Task: estimate the PBEsol+SOC result for In5Bi3 (I4/mcm).
Answer: ħω_ph at 50% of cumulative ρ(77 K) 4.5 meV

Q: What does PBEsol+SOC give for Th2Pd (I4/mcm, #140)?
A: The ħω_ph at 50% of cumulative ρ(77 K) is 8.5 meV.

Task: estimate the r²SCAN result for cubic Laves phase YIr2.
Answer: ħω_ph at 50% of cumulative ρ(77 K) 11 meV

Task: estimate the r²SCAN result for Sr2Ni3CuSi2 (P3m1, #156).
Answer: ħω_ph at 50% of cumulative ρ(77 K) 16 meV

Task: estimate the r²SCAN result for HoNi2Si2 (I4/mmm, #139).
Answer: ħω_ph at 50% of cumulative ρ(77 K) 15 meV

Q: What does r²SCAN give for Pt5AlP (P4/mmm, #123)?
A: The ħω_ph at 50% of cumulative ρ(77 K) is 6.4 meV.

Q: What does PBEsol+SOC give for Lu3SnC (Pm-3m)?
A: The ħω_ph at 50% of cumulative ρ(77 K) is 11 meV.

Task: estimate the GGA-PBEsol result for Sr5Rh14B10 (Fmmm, #69).
Answer: ħω_ph at 50% of cumulative ρ(77 K) 17 meV

Task: estimate the r²SCAN result for Zr2Cd (I4/mmm, #139).
Answer: ħω_ph at 50% of cumulative ρ(77 K) 13 meV

Q: What does r²SCAN give for Sc4NbRu5 (P4/mmm, #123)?
A: The ħω_ph at 50% of cumulative ρ(77 K) is 17 meV.

Q: What does PBEsol+SOC give for Nb3AsTe3 (P63/m)?
A: The ħω_ph at 50% of cumulative ρ(77 K) is 13 meV.

Task: estimate the r²SCAN result for HfZr5 (P6/mmm).
Answer: ħω_ph at 50% of cumulative ρ(77 K) 14 meV

Q: What does r²SCAN give for PdBi (P63/mmc, #194)?
A: The ħω_ph at 50% of cumulative ρ(77 K) is 7.1 meV.

Task: estimate the r²SCAN result for NbW5 (Cmmm, #65).
Answer: ħω_ph at 50% of cumulative ρ(77 K) 20 meV

Task: estimate the PBEsol+SOC result for ScPd6Sb (P4/mmm).
Answer: ħω_ph at 50% of cumulative ρ(77 K) 11 meV

Q: What does r²SCAN give for La3Ir2B2N3 (I4/mmm, #139)?
A: The ħω_ph at 50% of cumulative ρ(77 K) is 14 meV.